Computed values

LaNiN (No. 131) | MS-PBEl | DOS near EF (about ±0.4 eV): 0.435 states/eV per atom
TaIr3 (No. 166) | HSE12s | DOS near EF (about ±0.4 eV): 0.286 states/eV per atom
WPO5 (No. 15), S(P), substituted fraction x = 1/4 | OFR2 | DOS near EF (about ±0.4 eV): 0.421 states/eV per atom
Ti8C3P2N3 (No. 164), As(P), 25% As-doped | vdW-DF-cx | DOS near EF (about ±0.4 eV): 0.358 states/eV per atom
CsLiHgF6 (P312), neutral Li interstitial, 27-atom cell | r²SCAN+SOC (remark: doubtful: the cells may differ in a second way, such as a distortion that only some of them made, so their differences needn't come from the stated change) | DOS near EF (about ±0.4 eV): 0.415 states/eV per atom
Sr2Pt4AlGe3 (No. 115) | OFR2 | DOS near EF (about ±0.4 eV): 0.533 states/eV per atom
PtCu5 (No. 8), Au(Cu) (site 5 of 5), substituted fraction x = 1/30 | HSE03 | DOS near EF (about ±0.4 eV): 0.281 states/eV per atom
Ta15Ru (No. 221), Vac(Ta)^{×} (site 3 of 4), 32-site supercell | r²SCAN+D3(BJ) | DOS near EF (about ±0.4 eV): 1.057 states/eV per atom
PtAu2Zn (No. 119) | r2SCAN | DOS near EF (about ±0.4 eV): 0.250 states/eV per atom
Nb8V (No. 139), Va(Nb)^{×} (8-fold site), 27-site supercell | LDA | DOS near EF (about ±0.4 eV): 1.365 states/eV per atom
Y8GaP3Se4 (R-3m), Te substituting for Se (site 2 of 2), 1 in 8 | HSE06 | DOS near EF (about ±0.4 eV): 0.238 states/eV per atom
NbSiSb (No. 129), Bi(Sb), substituted fraction x = 1/8 | HSE06 | DOS near EF (about ±0.4 eV): 0.168 states/eV per atom